First-principles data

* C substituting for one Ni atom at a depth of 0.5 Å in Ni/Si-terminated NiSi(111), lattice parameters b < a < c, C moves off the lattice site on relaxation: rev-vdW-DF2 (remark: this method missed its lab check on pure metals) formation energy of substitutional C from gaseous CH₄, yielding 2 H₂(g) and ferromagnetic bulk Ni 3.21 eV, segregation energy E_seg with respect to the same type of site at a depth of 4.0 Å (negative if this site is favoured) -0.74 eV
* Ta₃B₂ (P4/mbm, No. 127): hybrid DFT (HSE06) (remark: not checked against measurements) ballistic conductance per unit area across the (001) plane 0.599 ×10¹⁵ S/m², ballistic conductance per unit area across the (100) plane 0.439 ×10¹⁵ S/m², ballistic conductance per unit area across the (110) plane 0.431 ×10¹⁵ S/m², ballistic conductance per unit area across the (101) plane 0.549 ×10¹⁵ S/m², ballistic conductance per unit area across the (111) plane 0.519 ×10¹⁵ S/m², ⟨G/A⟩ in the ballistic limit, averaged over all plane normals 0.480 ×10¹⁵ S/m²
* Al(110) surface carrying 8.9 adsorbed chlorine atoms per nm², with no termination before adsorption, reaction 1/2 Cl2(g) → Cl(surface), 0.90 nm² supercell: r²SCAN+rVV10 (remark: this method missed its lab check; a rebuilt layer, which a real surface needn't reach) mean energy of reaction for building up this coverage from zero -2.47 eV, mean differential reaction energy over the coverage step from 6.7 per nm² to this coverage -2.41 eV
* α-quartz silica, Feᵢ defect, total magnetic moment 4 μB for q = +2 and 3 μB for q = +1: DFT (r2SCAN) ΔQ (+2/+1) 6.95 amu^½ Å, maximum displacement of any atom between the q = +2 and q = +1 geometries 0.75 Å
* CaRu2Ge2 (I4/mmm), r2SCAN structure: r²SCAN + spin-orbit coupling + Boltzmann transport with a constant relaxation time (remark: the same calculation in r2SCAN missed its lab check on Hall coefficients for a constant mean free path; so anisotropic that a polycrystal's value can lie far from the mean) 295 K ordinary Hall coeff. (low field, B along a, − for electrons, + for holes) -9.77 ×10⁻¹⁰ m³/C, ordinary part of the weak-field Hall coefficient at 295 K for H//c (RH < 0 if electron-like) 1.78 ×10⁻¹⁰ m³/C, directional mean of the ordinary Hall coefficient for ωcτ ≪ 1 at 295 K (RH < 0 for electrons) -5.92 ×10⁻¹⁰ m³/C
* SiF₃CH₃ on Si-terminated tetragonal MoSi₂(112): detailed balance with unit sticking on rev-vdW-DF2 (remark: this method missed its lab check on binding energies) log10 of the thermal desorption rate constant k_des in s⁻¹ at 200 °C 12.8, log10 of the thermal desorption rate constant k_des in s⁻¹ at 300 °C 13.2, log10 of the thermal desorption rate constant k_des in s⁻¹ at 400 °C 13.4
* aqueous [Co(C6H6O7)(H2O)3], octahedral, quartet, ligand bound by 1 alcohol OH and 2 carboxyl O, protonated at carboxyl O and coordinated alcohol O; ligand, in any protonation state: citrate: B3LYP-D4/C-PCM with no outer waters r(O–H) for the most positive H 0.978 Å, vibrational zero-point energy 534.1 kJ mol⁻¹, CN(Co) 6
* amorphous In-Ga-Zn oxide (In:Ga:Zn = 1:3:6), O atom (neighbours Ga at 1.81 Å (which has 4 O), Ga at 1.85 Å (3 O), Zn at 2.00 Å (4 O); 2.78 Å from the defect) at an O vacancy (charge +1; the missing O was bonded to 1 In, 2 Ga and 1 Zn; nearest metals Ga at 1.7 Å, Zn at 2.2 Å, In at 2.6 Å, Ga at 2.8 Å and Ga at 3.1 Å): HSE06 on r²SCAN geometries (remark: not checked against measurements; a learned potential made the glass; this form is never the stable one in HSE06) isotropic hyperfine interaction constant of the ¹⁷O nucleus -36.3 MHz, smallest-magnitude ¹⁷O A-tensor principal component -26.8 MHz, principal ¹⁷O hyperfine coupling constant of intermediate magnitude -27.3 MHz, ¹⁷O hyperfine tensor eigenvalue of greatest magnitude -54.7 MHz
* 8-layer stack of BN in Ab Bc Ca Ab Bc Ca Ab Bc stacking, bottom-up stacking notation, uppercase anions: rev-vdW-DF2 (remark: not checked against measurements) interlayer spacing between layers 1 and 2 from the bottom (nearest atomic planes) 3.272 Å, interlayer spacing between layers 2 and 3 from the bottom (nearest atomic planes) 3.261 Å, interlayer spacing between layers 3 and 4 from the bottom (nearest atomic planes) 3.259 Å, interlayer spacing between layers 4 and 5 from the bottom (nearest atomic planes) 3.259 Å, interlayer spacing between layers 5 and 6 from the bottom (nearest atomic planes) 3.259 Å, interlayer spacing between layers 6 and 7 from the bottom (nearest atomic planes) 3.261 Å
* Ir (Fm-3m), Pd on Ir's site at the 1/2⟨110⟩ 60° dislocation, Burgers vector 1/2⟨110⟩, line along ⟨110⟩, glide plane (111), one defect per 8.1 Å of line: DFT-PBEsol (remark: the same calculation in r2SCAN missed its lab check in other metals) Eb to the dislocation, positive if attractive 0.41 eV
* aqueous species In(C₃H₅NO₂S)(H₂O)₄⁺, distorted octahedral, singlet, ligand bound by 1 amine N and 1 thiol S; ligand, in any protonation state: L-cysteinate: B3LYP-D4/C-PCM with no outer waters r(O–H) for the most positive H 0.973 Å, vibrational zero-point energy 494.3 kJ mol⁻¹, CN(In) 6
* cubic yttrium oxide, F(O) defect, charge 0, spin 1/2, about C1 symmetry, nucleus: F with 4 Y at 2.33 to 2.60 Å, part of the defect, 2.6 Å from the atom with the most spin: DD-PBE0 on HSE06 geometries (remark: this charge is never the stable one) isotropic ¹⁹F hyperfine coupling constant 73.6 MHz, axial component b of the fluorine-19 hyperfine interaction (A∥ = a_iso + 2b) 5.17 MHz, atomic spin population (Voronoi partitioning) 0.008 electrons